Calculated properties

Sr2RhPtN (P4/mmm), O_{N}, 1 of 6 replaced by DFT-r2SCAN => lattice constant a 5.320 Å, lattice constant c 3.754 Å, mean distance from the doped site to its 2 nearest neighbours 1.990 Å, change in volume per atom -0.302 %